DFT-r2SCAN gives a (11-20)-oriented KCrOsO6 surface [P312, no. 149] (5.1 Å film) (remark: not the ground state) a surface energy of -0.02 J/m2.

DFT-PBEsol gives a (110)-oriented NiTeO4 surface [Imma, no. 74] (6.4 Å film) (remark: not the ground state) a surface energy of 0.30 J/m2.